First-principles data

Formula, Symmetry, Case, Theory, Remark, Lowest optical phonon at the zone centre (negative if imaginary) [cm⁻¹]
SrLa₂SnO₆, "R3̄, #148", -, SevenNet-l3i5 (machine-learned potential), -, 109.3
KCd₂InS₄, "I4̄2m, #121", -, PBEsol, -, 55.65
Rb₂MnI₆, "Fm3̄m, #225", -, SevenNet-l3i5 (machine-learned potential), -, 18.54
C₃₂H₃₄N₂O₂S₂, "P1̄, #2", at 4.5 gigapascals, rVV10, doubtful: the cell isn't fully relaxed, 58.93
Ni2AuAl4, R-3m, -, EAM (force field), -, 74.34
Zn₃Mg₂S₄Se, "I4̄m2, #119", -, SevenNet-l3i5+D3(BJ) (machine-learned potential), -, 52.26
PtFeNi₄, "Pmmm, #47", -, MACE-MPA-0 (machine-learned potential), -, 82.89
Lu2W2C3, C2/m, -, SevenNet-l3i5 (machine-learned potential), -, 108.4